DFT results

| Crystal | Space group | Functional | Remark | Atomic volume [Å3/atom] |
|---|---|---|---|---|
| Ruddlesden-Popper Fe2Sr3O6 | - | r2SCAN+rVV10 | not the ground state | 13.6 |
| CsLiHgSe2 | I-4m2 | hybrid DFT (HSE06) | - | 29.0 |